DFT results

pristine GaAs (110) facet, surface As atom (bonded to 3 Ga, and to Al of the adsorbate; 0.2 Å below the adsorbate-free surface's top heavy atom) beside intact adsorbed AlEt3, coverage 0.74 per nm² / r²SCAN on r²SCAN+rVV10 geometries (remark: partly dissociated, with a bond stretched by over 18%) / Bader charge of As (ground state) -1.01 e / Bader charge of As (with the core hole, counting its charge) -0.96 e
bare In0.5Ga0.5As(110), surface As atom (bonded to 2 Ga and In, and to F of the adsorbate; 0.6 Å below the adsorbate-free surface's top heavy atom) beside reacted XeF2 (split into Xe (with no bond to the surface), F (on Ga) and F (on As)), coverage 0.69 per nm² / r²SCAN on r²SCAN+rVV10 geometries (remark: the alloy is an ordered stand-in; other products may be lower) / Bader charge of As (ground state) 0.12 e / Bader charge of As (with the core hole, counting its charge) 0.09 e